DFT results

Ba1 Cu2 Mg1 (space group P6₃/mmc, No. 194) by r2SCAN meta-GGA -> mean Bader atomic volume of barium 32.5 Å³, mean Bader atomic volume of magnesium 10.4 Å³, mean Bader atomic volume of copper 28.4 Å³
Ce1 Cs1 Se2 (space group P6₃/mmc, No. 194) by r2SCAN+rVV10 -> mean Bader atomic volume of cesium 38.7 Å³, mean Bader atomic volume of cerium 21.8 Å³, mean Bader atomic volume of selenium 39.4 Å³
ordered NiGa₀.₅Al₀.₅ (space group Fm3̄m, No. 225) by r2SCAN meta-GGA -> mean Bader atomic volume of nickel 14.6 Å³, mean Bader atomic volume of gallium 12.2 Å³, mean Bader atomic volume of aluminum 5.8 Å³
Bi1 In1 Ti4 (space group Cmmm, No. 65) by r2SCAN meta-GGA -> mean Bader atomic volume of titanium 15.0 Å³, mean Bader atomic volume of indium 25.1 Å³, mean Bader atomic volume of bismuth 28.6 Å³
Hf1 K1 O3 Rb1 (space group C2/c, No. 15) by r2SCAN meta-GGA -> mean Bader atomic volume of rubidium 28.1 Å³, mean Bader atomic volume of potassium 19.1 Å³, mean Bader atomic volume of hafnium 11.7 Å³, mean Bader atomic volume of oxygen 18.7 Å³
alpha-PbAlO(BO₃) by r2SCAN meta-GGA -> mean Bader atomic volume of lead 22.9 Å³, mean Bader atomic volume of aluminum 3.2 Å³, mean Bader atomic volume of boron 1.6 Å³, mean Bader atomic volume of oxygen 13.4 Å³
Al3 B4 Cd1 O12 (space group R32, No. 155) by r2SCAN meta-GGA -> mean Bader atomic volume of cadmium 13.8 Å³, mean Bader atomic volume of aluminum 3.2 Å³, mean Bader atomic volume of boron 1.4 Å³, mean Bader atomic volume of oxygen 12.6 Å³
Se3 Si1 Sn1 (space group P3̄1m, No. 162) by r2SCAN+rVV10 -> mean Bader atomic volume of tin 20.6 Å³, mean Bader atomic volume of silicon 10.6 Å³, mean Bader atomic volume of selenium 32.2 Å³
As1 In1 S3 (space group Cmc2₁, No. 36) by r2SCAN+rVV10 -> mean Bader atomic volume of indium 15.1 Å³, mean Bader atomic volume of arsenic 15.9 Å³, mean Bader atomic volume of sulfur 26.0 Å³
CoVO4 (space group Cmcm) by r2SCAN+U -> mean Bader atomic volume of cobalt 7.2 Å³, mean Bader atomic volume of vanadium 7.6 Å³, mean Bader atomic volume of oxygen 12.3 Å³
Li2 P2 Pt1 (space group P4/mbm, No. 127) by r2SCAN meta-GGA -> mean Bader atomic volume of lithium 3.6 Å³, mean Bader atomic volume of platinum 24.5 Å³, mean Bader atomic volume of phosphorus 21.5 Å³
NiFeNbO4F2 (space group Pm) by r2SCAN+U -> mean Bader atomic volume of nickel 8.8 Å³, mean Bader atomic volume of iron 7.7 Å³, mean Bader atomic volume of niobium 9.0 Å³, mean Bader atomic volume of oxygen 12.7 Å³, mean Bader atomic volume of fluorine 12.3 Å³
Ba1 Mn1 Se3 (space group P2₁/m, No. 11) by r2SCAN+rVV10 -> mean Bader atomic volume of barium 26.8 Å³, mean Bader atomic volume of manganese 11.4 Å³, mean Bader atomic volume of selenium 30.3 Å³
Cu2 In3 Ir1 Mg3 (space group P6̄2m, No. 189) by r2SCAN meta-GGA -> mean Bader atomic volume of magnesium 6.0 Å³, mean Bader atomic volume of iridium 31.1 Å³, mean Bader atomic volume of copper 19.9 Å³, mean Bader atomic volume of indium 24.2 Å³
Fe4 W1 Zn1 (space group F4̄3m, No. 216) by r2SCAN meta-GGA -> mean Bader atomic volume of tungsten 17.0 Å³, mean Bader atomic volume of iron 11.4 Å³, mean Bader atomic volume of zinc 12.1 Å³
K1 Mn1 Se3 Zr1 (space group Cmcm, No. 63) by r2SCAN+rVV10 -> mean Bader atomic volume of potassium 20.8 Å³, mean Bader atomic volume of manganese 13.4 Å³, mean Bader atomic volume of zirconium 14.4 Å³, mean Bader atomic volume of selenium 33.2 Å³
Ba1 P1 V1 (space group P4/nmm, No. 129) by r2SCAN+rVV10 -> mean Bader atomic volume of barium 40.3 Å³, mean Bader atomic volume of vanadium 12.1 Å³, mean Bader atomic volume of phosphorus 27.7 Å³
Bi1 Ge1 La1 O5 (space group Pbca, No. 61) by r2SCAN meta-GGA -> mean Bader atomic volume of lanthanum 18.3 Å³, mean Bader atomic volume of bismuth 21.3 Å³, mean Bader atomic volume of germanium 8.1 Å³, mean Bader atomic volume of oxygen 15.3 Å³
La3Pd9PtB2 (space group P-3m1) by r2SCAN meta-GGA -> mean Bader atomic volume of lanthanum 20.8 Å³, mean Bader atomic volume of palladium 19.3 Å³, mean Bader atomic volume of platinum 23.1 Å³, mean Bader atomic volume of boron 6.8 Å³
Sr3Pt4As4 (space group Immm) by r2SCAN meta-GGA -> mean Bader atomic volume of strontium 18.6 Å³, mean Bader atomic volume of platinum 25.8 Å³, mean Bader atomic volume of arsenic 21.7 Å³
Hf1 O4 Rb4 (space group P1̄, No. 2) by r2SCAN meta-GGA -> mean Bader atomic volume of rubidium 27.0 Å³, mean Bader atomic volume of hafnium 13.5 Å³, mean Bader atomic volume of oxygen 20.4 Å³
Se2 Sn1 Ti1 (space group P6₃/mmc, No. 194) by r2SCAN meta-GGA -> mean Bader atomic volume of titanium 10.2 Å³, mean Bader atomic volume of tin 30.7 Å³, mean Bader atomic volume of selenium 27.4 Å³
C4 Fe3 O12 Pb1 (space group C2, No. 5) by r2SCAN+U -> mean Bader atomic volume of lead 19.8 Å³, mean Bader atomic volume of iron 9.9 Å³, mean Bader atomic volume of carbon 3.0 Å³, mean Bader atomic volume of oxygen 13.3 Å³
Cs3 Cu1 F6 (space group C2/m, No. 12) by r2SCAN meta-GGA -> mean Bader atomic volume of cesium 34.5 Å³, mean Bader atomic volume of copper 7.0 Å³, mean Bader atomic volume of fluorine 15.6 Å³